First-principles data

Compound, Case, Method, Remark, ⁵¹V quadrupolar coupling constant [MHz]
4H-carborundum, "complex of an interstitial H atom and substitutional vanadium on the Si site, 4H polytype, charge 0, spin 1, on the quasi-cubic site of Si, about Cs symmetry, nucleus: V with 1 H at 1.74 Å and 5 C at 1.97 to 2.54 Å, part of the defect and with the most spin", PBEsol on HSE06 geometries, not checked against measurements, -6.40